| Crystal | Space group | Functional | Remark | Energy of mixing from Pt2Ni3 and Pt2Pd3 in the C2/m structure [meV/atom] |
|---|---|---|---|---|
| Pt-Ni-Pd compound Pt₂Ni₂Pd | Cm | DFT-LDA | doubtful: it includes the strain energy of another functional's geometry | 26.69 |